Computed values

When holes in the valence band of BiAg₂LaO₂Se₂ (space group P4mm, no. 99) is calculated with r²SCAN+SOC (remark: The undoped crystal's own electrons and holes change the coefficient by 10 μV/K or more up to 10¹⁸ per cm³ at 600 K and up to 10²⁰ at 900 K, and the second set's often at heavier doping and lower temperature too. Those values, of which some even have their sign reversed, hang on the gap, and on giving electrons and holes the same relaxation time. r2SCAN usually makes a gap too narrow. HSE06 gives these bands a gap of 0.92 eV), the Seebeck coefficient at 900 K (doping 1e+18 per cm³) is -193 μV/K, the Seebeck coefficient at 900 K (doping 1e+19 per cm³) is 122 μV/K, the Seebeck coefficient at 900 K (doping 1e+20 per cm³) is 370 μV/K and the Seebeck coefficient at 900 K (doping 1e+21 per cm³) is 184 μV/K.
When holes in MgZn2S3 (space group Cmc21) is calculated with HSE06+SOC, the Seebeck coefficient at 900 K (doping 1e+18 per cm³) is 753 μV/K, the Seebeck coefficient at 900 K (doping 1e+19 per cm³) is 554 μV/K, the Seebeck coefficient at 900 K (doping 1e+20 per cm³) is 358 μV/K and the Seebeck coefficient at 900 K (doping 1e+21 per cm³) is 172 μV/K.
We ran HSE06+SOC on electrons in BiIrTe (space group P213) and found that its Seebeck coefficient at 900 K (doping 1e+18 per cm³) is -111 μV/K, its Seebeck coefficient at 900 K (doping 1e+19 per cm³) is -526 μV/K, its Seebeck coefficient at 900 K (doping 1e+20 per cm³) is -359 μV/K and its Seebeck coefficient at 900 K (doping 1e+21 per cm³) is -174 μV/K.
When holes in the valence band of AlBeB (space group F4̄3m, no. 216) is calculated with r²SCAN+SOC (remark: The undoped crystal's own electrons and holes change the coefficient by 10 μV/K or more up to 10²⁰ per cm³ at 300 K, up to 10²⁰ at 600 K and up to 10²⁰ at 900 K, and the second set's often at heavier doping and lower temperature too. Those values hang on the gap, and on giving electrons and holes the same relaxation time. r2SCAN can close a real gap. HSE06 gives these bands a gap of 0.24 eV), the Seebeck coefficient at 900 K (doping 1e+18 per cm³) is 19 μV/K, the Seebeck coefficient at 900 K (doping 1e+19 per cm³) is 26 μV/K, the Seebeck coefficient at 900 K (doping 1e+20 per cm³) is 89 μV/K and the Seebeck coefficient at 900 K (doping 1e+21 per cm³) is 93 μV/K.
When electrons in Pb2TmSbO6 (space group R-3) is calculated with r²SCAN+SOC, the Seebeck coefficient at 900 K (doping 1e+18 per cm³) is -647 μV/K, the Seebeck coefficient at 900 K (doping 1e+19 per cm³) is -450 μV/K, the Seebeck coefficient at 900 K (doping 1e+20 per cm³) is -256 μV/K and the Seebeck coefficient at 900 K (doping 1e+21 per cm³) is -98 μV/K.
We ran HSE06+SOC on electrons in Bi2Se2S (space group R3m) and found that its Seebeck coefficient at 900 K (doping 1e+18 per cm³) is -140 μV/K, its Seebeck coefficient at 900 K (doping 1e+19 per cm³) is -222 μV/K and its Seebeck coefficient at 900 K (doping 1e+20 per cm³) is -117 μV/K.
When holes in the valence band of Cr₂MgSrO₈ (space group P3̄m1, no. 164) is calculated with HSE06+SOC, the Seebeck coefficient at 900 K (doping 1e+18 per cm³) is 754 μV/K, the Seebeck coefficient at 900 K (doping 1e+19 per cm³) is 556 μV/K, the Seebeck coefficient at 900 K (doping 1e+20 per cm³) is 359 μV/K and the Seebeck coefficient at 900 K (doping 1e+21 per cm³) is 173 μV/K.
We ran r²SCAN+SOC on electrons in SnS2 (space group R-3m) and found that its Seebeck coefficient at 900 K (doping 1e+18 per cm³) is -698 μV/K, its Seebeck coefficient at 900 K (doping 1e+19 per cm³) is -500 μV/K, its Seebeck coefficient at 900 K (doping 1e+20 per cm³) is -304 μV/K and its Seebeck coefficient at 900 K (doping 1e+21 per cm³) is -122 μV/K.
We ran HSE06+SOC on electrons in Pt2SeS (space group P-4m2) and found that its Seebeck coefficient at 900 K (doping 1e+18 per cm³) is -688 μV/K, its Seebeck coefficient at 900 K (doping 1e+19 per cm³) is -492 μV/K, its Seebeck coefficient at 900 K (doping 1e+20 per cm³) is -296 μV/K and its Seebeck coefficient at 900 K (doping 1e+21 per cm³) is -124 μV/K.
We ran r²SCAN+SOC on electrons in BaBOF3 (space group P21/c) and found that its Seebeck coefficient at 900 K (doping 1e+18 per cm³) is -646 μV/K, its Seebeck coefficient at 900 K (doping 1e+19 per cm³) is -450 μV/K, its Seebeck coefficient at 900 K (doping 1e+20 per cm³) is -269 μV/K and its Seebeck coefficient at 900 K (doping 1e+21 per cm³) is -149 μV/K.
When holes in the valence band of sodium orthosilicate (Na₄SiO₄) (space group P1̄, no. 2) is calculated with r²SCAN+SOC (remark: The holes are so heavy that they may hop rather than move in bands, which the calculation assumes), the Seebeck coefficient at 900 K (doping 1e+18 per cm³) is 925 μV/K, the Seebeck coefficient at 900 K (doping 1e+19 per cm³) is 727 μV/K, the Seebeck coefficient at 900 K (doping 1e+20 per cm³) is 528 μV/K and the Seebeck coefficient at 900 K (doping 1e+21 per cm³) is 331 μV/K.
We ran HSE06+SOC on n-type carriers in ZnCdS₂ (space group I4̄2d, no. 122) and found that its Seebeck coefficient at 900 K (doping 1e+18 per cm³) is -425 μV/K, its Seebeck coefficient at 900 K (doping 1e+19 per cm³) is -234 μV/K and its Seebeck coefficient at 900 K (doping 1e+20 per cm³) is -85 μV/K.
When n-type carriers in Al₅O₉B (space group Cmc2₁, no. 36) is calculated with r²SCAN+SOC, the Seebeck coefficient at 900 K (doping 1e+18 per cm³) is -546 μV/K, the Seebeck coefficient at 900 K (doping 1e+19 per cm³) is -350 μV/K and the Seebeck coefficient at 900 K (doping 1e+20 per cm³) is -166 μV/K.
We ran r²SCAN+SOC on holes in the valence band of SnHg₂SiP₄ (space group I4̄, no. 82) (remark: The undoped crystal's own electrons and holes change the coefficient by 10 μV/K or more up to 10¹⁸ per cm³ at 900 K, and the second set's often at heavier doping and lower temperature too. Those values hang on the gap, and on giving electrons and holes the same relaxation time. r2SCAN usually makes a gap too narrow. HSE06 gives these bands a gap of 1.17 eV) and found that its Seebeck coefficient at 900 K (doping 1e+18 per cm³) is 460 μV/K, its Seebeck coefficient at 900 K (doping 1e+19 per cm³) is 509 μV/K, its Seebeck coefficient at 900 K (doping 1e+20 per cm³) is 318 μV/K and its Seebeck coefficient at 900 K (doping 1e+21 per cm³) is 143 μV/K.
We ran r²SCAN+SOC on holes in the valence band of kappa-alumina (remark: The holes are so heavy that they may hop rather than move in bands, which the calculation assumes) and found that its Seebeck coefficient at 900 K (doping 1e+18 per cm³) is 870 μV/K, its Seebeck coefficient at 900 K (doping 1e+19 per cm³) is 672 μV/K, its Seebeck coefficient at 900 K (doping 1e+20 per cm³) is 474 μV/K and its Seebeck coefficient at 900 K (doping 1e+21 per cm³) is 274 μV/K.
When electrons in α-Zr2O(PO4)2 (space group C2/m) is calculated with HSE06+SOC, the Seebeck coefficient at 900 K (doping 1e+18 per cm³) is -741 μV/K, the Seebeck coefficient at 900 K (doping 1e+19 per cm³) is -543 μV/K, the Seebeck coefficient at 900 K (doping 1e+20 per cm³) is -345 μV/K and the Seebeck coefficient at 900 K (doping 1e+21 per cm³) is -152 μV/K.
When holes in the valence band of GeNb₂O₆ (space group C2/c, no. 15) is calculated with r²SCAN+SOC, the Seebeck coefficient at 900 K (doping 1e+18 per cm³) is 742 μV/K, the Seebeck coefficient at 900 K (doping 1e+19 per cm³) is 543 μV/K, the Seebeck coefficient at 900 K (doping 1e+20 per cm³) is 345 μV/K and the Seebeck coefficient at 900 K (doping 1e+21 per cm³) is 150 μV/K.
We ran HSE06+SOC on holes in the valence band of AgGeSbO₅ (space group C2/c, no. 15) (remark: The holes are so heavy that they may hop rather than move in bands, which the calculation assumes) and found that its Seebeck coefficient at 900 K (doping 1e+18 per cm³) is 863 μV/K, its Seebeck coefficient at 900 K (doping 1e+19 per cm³) is 665 μV/K, its Seebeck coefficient at 900 K (doping 1e+20 per cm³) is 466 μV/K and its Seebeck coefficient at 900 K (doping 1e+21 per cm³) is 269 μV/K.
When electrons in Lu2Hf2O7 (space group C2/m) is calculated with HSE06+SOC, the Seebeck coefficient at 900 K (doping 1e+18 per cm³) is -537 μV/K, the Seebeck coefficient at 900 K (doping 1e+19 per cm³) is -340 μV/K and the Seebeck coefficient at 900 K (doping 1e+20 per cm³) is -158 μV/K.
When n-type carriers in beta-calcium digermanide is calculated with r²SCAN+SOC (remark: The undoped crystal's own electrons and holes change the coefficient by 10 μV/K or more up to 10²¹ per cm³ at 300 K, up to 10²¹ at 600 K and up to 10²¹ at 900 K, and the second set's often at heavier doping and lower temperature too. Those values hang on the overlap, and on giving electrons and holes the same relaxation time. r2SCAN can close a real gap. HSE06 gives these bands no gap), the Seebeck coefficient at 900 K (doping 1e+18 per cm³) is -75 μV/K, the Seebeck coefficient at 900 K (doping 1e+19 per cm³) is -76 μV/K, the Seebeck coefficient at 900 K (doping 1e+20 per cm³) is -84 μV/K and the Seebeck coefficient at 900 K (doping 1e+21 per cm³) is -99 μV/K.
We ran r²SCAN+SOC on holes in the valence band of lithium tetrachloroaluminate (LiAlCl₄) (space group P2₁/c, no. 14) (remark: The holes are so heavy that they may hop rather than move in bands, which the calculation assumes) and found that its Seebeck coefficient at 900 K (doping 1e+18 per cm³) is 866 μV/K, its Seebeck coefficient at 900 K (doping 1e+19 per cm³) is 668 μV/K, its Seebeck coefficient at 900 K (doping 1e+20 per cm³) is 470 μV/K and its Seebeck coefficient at 900 K (doping 1e+21 per cm³) is 271 μV/K.
When electrons in Cs3Bi (space group Fm-3m) is calculated with HSE06+SOC, the Seebeck coefficient at 900 K (doping 1e+18 per cm³) is -248 μV/K, the Seebeck coefficient at 900 K (doping 1e+19 per cm³) is -208 μV/K and the Seebeck coefficient at 900 K (doping 1e+20 per cm³) is -86 μV/K.
We ran HSE06+SOC on holes in Li2CdSn (space group F-43m) and found that its Seebeck coefficient at 900 K (doping 1e+18 per cm³) is 31 μV/K, its Seebeck coefficient at 900 K (doping 1e+19 per cm³) is 34 μV/K, its Seebeck coefficient at 900 K (doping 1e+20 per cm³) is 57 μV/K and its Seebeck coefficient at 900 K (doping 1e+21 per cm³) is 53 μV/K.
When holes in the valence band of brannerite-type zinc metavanadate is calculated with r²SCAN+SOC, the Seebeck coefficient at 900 K (doping 1e+18 per cm³) is 768 μV/K, the Seebeck coefficient at 900 K (doping 1e+19 per cm³) is 570 μV/K, the Seebeck coefficient at 900 K (doping 1e+20 per cm³) is 372 μV/K and the Seebeck coefficient at 900 K (doping 1e+21 per cm³) is 183 μV/K.
We ran HSE06+SOC on holes in the valence band of AuPb₂I₇ (space group P1̄, no. 2) and found that its Seebeck coefficient at 900 K (doping 1e+18 per cm³) is 644 μV/K, its Seebeck coefficient at 900 K (doping 1e+19 per cm³) is 548 μV/K, its Seebeck coefficient at 900 K (doping 1e+20 per cm³) is 352 μV/K and its Seebeck coefficient at 900 K (doping 1e+21 per cm³) is 162 μV/K.
When holes in MgSb2F12 (space group P-1) is calculated with HSE06+SOC (remark: The holes are so heavy that they may hop rather than move in bands, which the calculation assumes), the Seebeck coefficient at 900 K (doping 1e+18 per cm³) is 909 μV/K, the Seebeck coefficient at 900 K (doping 1e+19 per cm³) is 711 μV/K, the Seebeck coefficient at 900 K (doping 1e+20 per cm³) is 512 μV/K and the Seebeck coefficient at 900 K (doping 1e+21 per cm³) is 315 μV/K.
When holes in the valence band of MoCa₂O₅ (space group C2, no. 5) is calculated with HSE06+SOC, the Seebeck coefficient at 900 K (doping 1e+18 per cm³) is 803 μV/K, the Seebeck coefficient at 900 K (doping 1e+19 per cm³) is 605 μV/K, the Seebeck coefficient at 900 K (doping 1e+20 per cm³) is 407 μV/K and the Seebeck coefficient at 900 K (doping 1e+21 per cm³) is 210 μV/K.
When n-type carriers in beryllium sulfide (BeS) (space group P6₃mc, no. 186) is calculated with HSE06+SOC, the Seebeck coefficient at 900 K (doping 1e+18 per cm³) is -622 μV/K, the Seebeck coefficient at 900 K (doping 1e+19 per cm³) is -424 μV/K, the Seebeck coefficient at 900 K (doping 1e+20 per cm³) is -229 μV/K and the Seebeck coefficient at 900 K (doping 1e+21 per cm³) is -74 μV/K.
We ran HSE06+SOC on holes in the valence band of 4H-silicon carbide and found that its Seebeck coefficient at 900 K (doping 1e+18 per cm³) is 740 μV/K, its Seebeck coefficient at 900 K (doping 1e+19 per cm³) is 542 μV/K, its Seebeck coefficient at 900 K (doping 1e+20 per cm³) is 345 μV/K and its Seebeck coefficient at 900 K (doping 1e+21 per cm³) is 157 μV/K.
When holes in the valence band of Ag₂SiTe₂Se (space group Cmc2₁, no. 36) is calculated with HSE06+SOC, the Seebeck coefficient at 900 K (doping 1e+18 per cm³) is 634 μV/K, the Seebeck coefficient at 900 K (doping 1e+19 per cm³) is 462 μV/K, the Seebeck coefficient at 900 K (doping 1e+20 per cm³) is 270 μV/K and the Seebeck coefficient at 900 K (doping 1e+21 per cm³) is 111 μV/K.
We ran HSE06+SOC on holes in the valence band of Al₂Ca₃As₄ (space group C2/c, no. 15) and found that its Seebeck coefficient at 900 K (doping 1e+18 per cm³) is 525 μV/K, its Seebeck coefficient at 900 K (doping 1e+19 per cm³) is 330 μV/K, its Seebeck coefficient at 900 K (doping 1e+20 per cm³) is 156 μV/K and its Seebeck coefficient at 900 K (doping 1e+21 per cm³) is 54 μV/K.
When n-type carriers in CaBa₂B₆O₁₂ (space group R3̄, no. 148) is calculated with HSE06+SOC, the Seebeck coefficient at 900 K (doping 1e+18 per cm³) is -564 μV/K, the Seebeck coefficient at 900 K (doping 1e+19 per cm³) is -367 μV/K and the Seebeck coefficient at 900 K (doping 1e+20 per cm³) is -181 μV/K.